At the HSE06 on r²SCAN+rVV10 geometries level, wurtzite AlN with Ca on 8.33% of the cation sites and Zr on 8.33% of the cation sites (stress-free, one quasi-random Al40Ca4Zr4N48 cell, uniform polarization reversal through the layered hexagonal structure) (remark: not checked against measurements) shows a switching barrier of 191.1 meV per formula unit.

According to r2SCAN, Sc-doped wurtzite GaN with Sc on 16.7% of cation sites ((0001) film at -2% biaxial strain, one quasi-random Ga40Sc8N48 cell, uniform polarization reversal through the layered hexagonal structure) (remark: not checked against measurements) has a switching barrier of 550.9 meV per formula unit and an energy of the reversed state relative to the start, with the dopants left in place of 0.6 meV per formula unit.

According to r²SCAN+rVV10, Pca2₁ Hf0.5Zr0.5O2 with Ca on 6.25% and W on 6.25% of the cation sites (stress-free, one quasi-random Hf14Zr14Ca2W2O64 cell, uniform polarization reversal with oxygen crossing the cation planes, through Pbcm) (remark: not checked against measurements) has a switching barrier of 135.2 meV per formula unit, an energy of the reversed state relative to the start, with the dopants left in place of 1.3 meV per formula unit and a spontaneous polarization (half the charge switched along c) of 67.6 μC/cm².

At the HSE06 on r²SCAN+rVV10 geometries level, Pca2₁ ZrO2 with Gd on 3.12% and Nb on 3.12% of the cation sites (stress-free, one quasi-random Zr30GdNbO64 cell, lowest unconstrained path found for polarization reversal in 32 formula units) (remark: not checked against measurements) shows a switching barrier of 30.7 meV per formula unit.

At the PBEsol level, polar orthorhombic (Pca21) ZrO2 with Al on 3.12% of the cation sites, Gd on 3.12% of the cation sites and compensating vacancies on 1.56% of the O sites (stress-free, one quasi-random Zr30AlGdO63 cell, lowest unconstrained path found for polarization reversal in 32 formula units) (remark: not checked against measurements) shows a switching barrier of 14.6 meV per formula unit.

According to r2SCAN, wurtzite GaN with Mg on 2.08% of the cation sites and O on 2.08% of the anion sites (stress-free, one quasi-random Ga47MgN47O cell, uniform polarization reversal through the layered hexagonal structure) (remark: not checked against measurements) has a switching barrier of 473.6 meV per formula unit and an energy of the reversed state relative to the start, with the dopants left in place of 0.0 meV per formula unit.

According to HSE06 on r²SCAN+rVV10 geometries, polar o-HfO2 with 3.12% of the cations replaced by Mg and 1.56% of the O sites left vacant as compensation ((001) film at 0% biaxial strain, one quasi-random Hf31MgO63 cell, lowest unconstrained path found for polarization reversal in 32 formula units) (remark: not checked against measurements; the path passes a structure below both polar states) has a switching barrier of 35.4 meV per formula unit.

According to PBEsol, wurtzite AlN with Yb on 25% of the cation sites (stress-free, one quasi-random Al36Yb12N48 cell, uniform polarization reversal through the layered hexagonal structure) (remark: not checked against measurements) has a switching barrier of 164.4 meV per formula unit, an energy of the reversed state relative to the start, with the dopants left in place of 7.8 meV per formula unit and a spontaneous polarization (half the charge switched along c) of 113.0 μC/cm².

According to PBEsol, polar orthorhombic HfO2 (space group Pca2₁) ((101) film at -1% biaxial strain, lowest unconstrained path found for polarization reversal in 32 formula units) (remark: not checked against measurements) has a switching barrier of 56.0 meV per formula unit.

According to PBEsol, polar orthorhombic (Pca21) ZrO2 with Al on 6.25% of the cation sites and F on 3.12% of the anion sites (stress-free, one quasi-random Zr30Al2O62F2 cell, uniform polarization reversal with the polar and spacer layers swapping roles) (remark: not checked against measurements) has a switching barrier of 42.3 meV per formula unit, an energy of the reversed state relative to the start, with the dopants left in place of 31.8 meV per formula unit and a spontaneous polarization (half the charge switched along c) of 44.9 μC/cm².

At the LDA level, polar orthorhombic (Pca21) ZrO2 with Ti on 6.25% of the cation sites ((111) film at -1% biaxial strain, one quasi-random Zr30Ti2O64 cell, uniform polarization reversal through the tetragonal structure) (remark: not checked against measurements) shows a switching barrier of 38.3 meV per formula unit, an energy of the reversed state relative to the start, with the dopants left in place of 0.6 meV per formula unit and a spontaneous polarization (half the charge switched along c) of 59.3 μC/cm².

At the HSE06 on r²SCAN+rVV10 geometries level, polar orthorhombic (Pca21) HfO2 with Nb on 3.12% of the cation sites and N on 1.56% of the anion sites (stress-free, one quasi-random Hf31NbO63N cell, uniform polarization reversal with the polar and spacer layers swapping roles) (remark: not checked against measurements; may be too low, as this method's own top may lie elsewhere; another path to the same state is lower) shows a switching barrier of 43.4 meV per formula unit.